* cluster of 6 Ni atoms on the clean rutile TiO2(110) surface, lowest flat-lying form: r2SCAN+rVV10 (remark: depends on the slab's thickness) min. d(Ni–Ni), intracluster 2.24 Å, nearest-neighbor distance to a surface O atom 1.98 Å, sum of the Bader charges of the cluster atoms 1.71 e, Σm_Hirshfeld over the cluster atoms (spin only) 5.2 Bohr magnetons, adhesion energy of the cluster to the support, without cluster relaxation energy (positive = attractive) 7.47 eV